Formula, Symmetry, Case, Theory, Remark, ΔEf [eV]
La₂LuScO₆, "Pm, no. 6", "neutral vacancy on the O sublattice (site 4 of 6), relative to the pure elements, supercell of 30 atoms", DFT-PBEsol, -, 6.23
CuAl7, Cmmm, "neutral Cu-on-Al antisite (next to 12 Al), 32-atom cell, Cu-rich", PW91, doubtful: it includes the strain energy of another functional's geometry, -0.10
W₂MoSi₆, "Fmmm, no. 69", "neutral vacancy on the Si sublattice (next to 3 Mo, 5 Si and 2 W), relative to the pure elements, supercell of 27 atoms", DFT-PBE, -, 2.67
SnGe₅Si₂, "P3m1, no. 156", "neutral vacancy on the Ge sublattice (next to 4 Si), relative to the pure elements, supercell of 32 atoms", DFT-PBEsol, -, 2.34
TiSi, "Cmmm, no. 65", "neutral interstitial N, Si-rich limit, 32-atom supercell", MACE-MPA-0 (machine-learned potential), -, -0.74
CsICl₂, "R-3m, no. 166", "neutral vacancy on the Cl sublattice, relative to the pure elements, supercell of 32 atoms", DFT (LDA), -, 2.00
PtTe, R-3m, "neutral Pt interstitial, 28-atom cell, Te-rich", PET-OMat-S (machine-learned potential), -, 1.41
BiSb₃Se₄Te₂, -, "neutral vacancy on the Sb sublattice (site 1 of 3) in a sheet, relative to the pure elements, supercell of 20 atoms", DFT (r2SCAN), -, 2.18
MgZnO₂, "P3m1, no. 156", "neutral antisite Mg on the Zn sublattice, relative to the pure elements, supercell of 36 atoms", DFT-PBEsol, -, -2.43
Rb₃KH₂F₂, "I4/mmm, no. 139", "neutral vacancy on the H sublattice, relative to the pure elements, supercell of 32 atoms", SevenNet-l3i5 (machine-learned potential), -, 0.10
LiPd₇, "Fm-3m, no. 225", "neutral vacancy on the Li sublattice, Pd-rich limit, 32-atom supercell", PET-OMAD-S (machine-learned potential), -, 1.20
ZrTi2, P6/mmm, "neutral Ti vacancy, 36-atom cell, Zr-rich", DFT-PBEsol, -, 1.76